Simulation summary

Compound; Space group; Functional; Remark; Energy of mixing from Cu6GaSn and Ag6GaSn in the P-6m2 structure [meV/atom]
Cu-Ag-Ga-Sn compound Cu2Ag4GaSn; #38; DFT (r2SCAN); doubtful: the cell and its end members may not have kept one structure; 64.83